Calculated properties

GGA-PBEsol gives a random distribution of H on the N sublattice of cubic HfN (hafnium nitride) [Fm-3m] (concentration 12% on the nitrogen sublattice, 5.8 per 100 sites overall) a ρ of 14.0 g/cm3 and a ΔV/V0 vs. the defect-free crystal with equal site count (uncertainty ≥ 0.5 percentage points) of -0.1 %. r²SCAN+rVV10 gives wurtzite Ga0.75Sc0.25N with Lu on 8.33% of the cation sites (stress-free, one quasi-random Ga32Sc12Lu4N48 cell) a mass density of 5.793 g/cm3, an effective polar phonon frequency perpendicular to c of 532 cm⁻¹ and an effective polar phonon frequency along c of 451 cm⁻¹. r²SCAN+rVV10 predicts that polar orthorhombic (Pca21) Hf0.5Zr0.5O2 with Al on 18.8% of the cation sites and compensating vacancies on 4.69% of the O sites (stress-free, one quasi-random Hf13Zr13Al6O61 cell) has a mass density of 7.388 g/cm3 and an ω_eff of the polar phonons of 313 cm⁻¹. r²SCAN+rVV10 gives tetragonal (P42/nmc) HfO2 co-doped with 6.25 at.% La and 6.25 at.% Nb (cation basis) (in-plane cell vectors of the polar phase's (001) plane scaled by -2% biaxial strain, own orientation of lowest energy, one special quasi-random Hf28La2Nb2O64 cell) (remark: the tetragonal cell is distorted, and is tetragonal only on average) a mass density of 9.985 g/cm3 and an ω_eff of the polar phonons of 241 cm⁻¹. GGA-PBEsol predicts that a random distribution of Al on the Ti sublattice of hexagonal Ti-Al compound Ti3Al [P63/mmc] (concentration 8% on the titanium sublattice, 6.2 per 100 sites overall) has a ρ of 4.26 g/cm3 and a ΔV/V0 vs. the defect-free crystal with equal site count (uncertainty ≥ 0.5 percentage points) of -0.3 %. r²SCAN+rVV10 gives wurtzite AlN with Sc on 50% of the cation sites ((0001) film at -2% biaxial strain, one quasi-random Al24Sc24N48 cell) a mass density of 3.471 g/cm3, an effective polar phonon frequency perpendicular to c of 602 cm⁻¹ and an effective polar phonon frequency along c of 462 cm⁻¹. r²SCAN+rVV10 predicts that polar orthorhombic (Pca21) HfO2 with Y on 6.25% of the cation sites and compensating vacancies on 1.56% of the O sites, with the dopants filling adjacent cation planes in turn, normal to the polar phase's c axis (stress-free, Hf30Y2O63 cell) has a mass density of 10.149 g/cm3 and an ω_eff of the polar phonons of 304 cm⁻¹. r²SCAN+rVV10 gives tetragonal (P42/nmc) ZrO2 co-doped with 12.5 at.% Gd and 12.5 at.% Nb (cation basis) (cell and ions relaxed to zero stress, single Zr24Gd4Nb4O64 SQS cell) a mass density of 6.380 g/cm3 and an ω_eff of the polar phonons of 245 cm⁻¹. r²SCAN+rVV10 gives tetragonal (P42/nmc) HfO2:Sr with Sr at a cation-site fraction of 6.25% and compensating V_O at an O-site fraction of 3.12% (cell and ions relaxed to zero stress, single Hf30Sr2O62 SQS cell) (remark: the tetragonal cell is distorted, and is tetragonal only on average) a mass density of 10.104 g/cm3 and an ω_eff of the polar phonons of 227 cm⁻¹. r²SCAN+rVV10 predicts that O-deficient, La-doped monoclinic ZrO2 (P21/c), 6.25% of cation sites holding La and 1.56% of O sites empty for charge neutrality (in-plane cell vectors of the polar phase's (111) plane scaled by 0% biaxial strain, own orientation of lowest energy, one special quasi-random Zr30La2O63 cell) (remark: the monoclinic phase is strongly distorted) has a mass density of 6.193 g/cm3 and an ω_eff of the polar phonons of 323 cm⁻¹. r²SCAN+rVV10 predicts that Sr-doped polar orthorhombic Hf0.5Zr0.5O2 (Pca2₁) with Sr on 3.12% of cation sites and charge-compensating vacancies on 1.56% of O sites ((111) thin film under 0% biaxial strain, one quasirandom Zr16Hf15SrO63 supercell) has a mass density of 8.042 g/cm3 and an ω_eff of the polar phonons of 303 cm⁻¹. rev-vdW-DF2 gives solid Ga2(tBu)4(C2H6NO)2 (C2H6NO has SMILES CN(C)[O-]) (molecular crystal, sp. gr. P-1, Z(primitive) = 2) a ρ of 1.327 g/cm3.